When HfCl4 adsorbed on a full inhibitor layer of 1,3-dimethylimidazol-2-ylidene (bound by IMe + H* → C5H9N2*; 0.8 per nm²) on amorphous HfO2 with 6.7 OH per nm² (1.19 nm² cell) is calculated with optB88-vdW//r2SCAN+rVV10 (remark: not checked against measurements; one patch of a glass that a learned potential made), the molecular adsorption energy (negative if bound) is -3.06 eV.